formula	symmetry	method	remark	formation energy [eV per atom]
Fe1 Ge1 Ir2	Fm-3m, no. 225	SevenNet-0 (machine-learned potential)	-	-0.14
Co2 Ge1 V1	Fm-3m, no. 225	DFT (LDA)	doubtful	-0.29
CdZn3Se4	P-4m2	PET-OMat-S (machine-learned potential)	-	-0.68
Ir2 Sc1 Ti1	P4/mmm, no. 123	DFT (PBEsol)	-	-0.93
Al1 Hg1 Zr2	Amm2, no. 38	DFT (r2SCAN)	-	-0.34
P1 Se2 Sn2	R-3m, no. 166	rev-vdW-DF2	-	-0.25
C3 Ta2	Cmcm, no. 63	DFT (PBEsol)	-	0.33
Cr7 Ga1	I4/mmm, no. 139	SOGGA	doubtful: it includes the strain energy of another functional's geometry	0.01